Calculated properties

| crystal | symmetry | theory | result |
|---|---|---|---|
| ScZr2Al | P4/mmm, #123 | r2SCAN meta-GGA | mean Bader basin volume (Sc) 13.1 Å³; mean Bader basin volume (Zr) 22.0 Å³; mean Bader basin volume (Al) 26.9 Å³ |
| Sr2LaPaBi4 | P2/m, #10 | r²SCAN+rVV10 | mean Bader basin volume (Sr) 21.5 Å³; mean Bader basin volume (La) 24.9 Å³; mean Bader basin volume (Pa) 25.2 Å³; mean Bader basin volume (Bi) 49.1 Å³ |